amorphous InGaZnO4, Zn atom (bonded to 4 O; 3.52 Å from the defect) at an O vacancy holding one H (charge -1; as H on metal; the missing O was bonded to 2 Ga and 2 Zn; nearest metals Zn at 2.0 Å, Ga at 2.0 Å, Zn at 2.0 Å, Ga at 2.4 Å and Zn at 3.3 Å) / LAK on r2SCAN geometries (remark: such values missed their lab check; a learned potential made the glass; metals trap two of the electrons, and in HSE06 such forms are almost never as stable as charge +1) / quadrupole coupling C_Q of ⁶⁷Zn: -11.9 MHz